We ran DFT-r2SCAN on V$_2$Ru$_5$Si (space group Pbam) and found that its ω$_p$ is 2.84 eV, its √⟨v_F²⟩ is 2.78 ×10⁵ m/s, its resistivity–mean free path product (ρλ) is 18.1 ×10⁻¹⁶ Ω m², its smallest principal plasma frequency is 2.33 eV, its maximum plasma frequency is 3.27 eV and its figure of merit ρλ along the optimal transport axis is 13.3 ×10⁻¹⁶ Ω m².
We ran r2SCAN+rVV10 on BaLaMn2Se5 (space group P4/mmm) and found that its barium 5p occupation number per atom is 6.0, its barycentre of the filled part of the Ba 5p band referenced to the Fermi energy is -13.50 eV, its lanthanum 5d occupation number per atom is 1.8, its lanthanum 4f occupation number per atom is 0.2, its barycentre of the filled part of the La 4f band referenced to the Fermi energy is -1.27 eV and its manganese 3d occupation number per atom is 5.3.
We ran DFT-r2SCAN on Gd2OS2 (space group P21/c) and found that its electron effective mass m* is 4.00 m_e.
When Li$_2$TcO$_3$ (space group C2/c) is calculated with DFT-r2SCAN, the E$_f$ is -2.0 eV/atom.
We ran DFT-HSE06 on ordered CaTe$_{0.5}$Se$_{0.25}$S$_{0.25}$ (space group P2/m) and found that its calculated band gap is 2.2 eV.
We ran r2SCAN+rVV10 on antifluorite (NH$_4$)$_2$TeBr$_6$ and found that its average partial charge on nitrogen by Bader partitioning is -1.13 e, its average partial charge on hydrogen by Bader partitioning is 0.49 e, its average partial charge on tellurium by Bader partitioning is 1.43 e and its average partial charge on bromine by Bader partitioning is -0.52 e.
When VMo$_2$Rh$_9$ (space group P4/mmm) is calculated with DFT-r2SCAN, the CIE L* is 89, the CIE 1976 a* coordinate is -2, the b* is 1 and the C* value in CIELAB color space is 2.
When ErMoB3 (space group P21/m) is calculated with DFT-r2SCAN, the reflectance at 450 nm is 44 %, the reflectance at 550 nm is 49 %, the reflectance at 633 nm is 48 % and the reflectance at 650 nm is 49 %.